DFT results

Compound & Symmetry & System & Theory & Result \\
\hline
CeNO4 & Cmcm & uniaxial strain ε = -1.5% along [100] & PBE & lattice constant a 5.206 Å; lattice constant b 9.215 Å; lattice constant c 8.443 Å; density 3.577 g/cm³; mean distance to the nearest neighbour 1.567 Å; shortest distance from N to its first shell of neighbours 1.294 Å \\
AlGaAs2 & Cm & - & PBEsol & formation energy -0.4 eV per atom \\